Simulation summary

formula; space group; case; functional; result
Sr2TiRuO6; I4/m; -2.4% biaxial strain in the (100) plane; MACE-MPA-0 (machine-learned potential); "energy relative to the unstrained cell 11.72 meV/atom; mean in-plane stress, positive in tension -6.391 GPa"
AlF3 (aluminum trifluoride); Pm-3m; -1% biaxial strain in the (001) plane; LDA; electron effective mass 0.57 electron masses
NbAs (niobium monoarsenide); P6_3/mmc; -; PET-MAD-S 1.6 (machine-learned potential); "shear modulus (Hill average) 96.17 GPa; Young's modulus (Hill average) 238.8 GPa; energy relative to the I41md structure 47.97 meV/atom"
delta′-niobium mononitride; P6_3/mmc; -; PBE; density of states within about 0.2 eV of the Fermi level 0.198 states/eV per atom